Computed values

| crystal | symmetry | case | functional | result |
|---|---|---|---|---|
| Nb3Sc2Ge3 | Amm2 | - | DFT (r2SCAN) | mean atomic volume 18 Å³ per atom |
| Zn5Fe4 | I4/mmm | (301)-oriented surface | DFT (r2SCAN) | work function Φ 4.7 eV |